Within r2SCAN+rVV10, NbIn32Sn16Te15 (niobium indium tin telluride) in P-4 is found to have a largest atomic moment of 2.47 μB, a magnetisation of 0.00 T and a lead of parallel spins over the best other order of -8 meV per magnetic atom.
Within r2SCAN, Ag4Ir4O13 in F-43m (remark: the magnetic order is undecided) is found to have a largest atomic moment of 0.21 μB, a magnetisation of 0.01 T, a size of the spin polarisation at Fermi level of 23 % and a lead of parallel spins over the best other order of -1 meV per magnetic atom.
Mg3Mn2Ti5N10 (magnesium manganese titanium nitride) in P2_1/m was studied in r2SCAN, where its largest atomic moment equals 3.59 μB and its lead of parallel spins over the best other order equals -54 meV per magnetic atom.
gadolinium copper oxide (Gd2CuO4) in I4/mmm was studied in r2SCAN+U+rVV10, where its largest atomic moment equals 6.84 μB, its magnetisation equals 0.00 T and its lead of parallel spins over the best other order equals -59 meV per magnetic atom.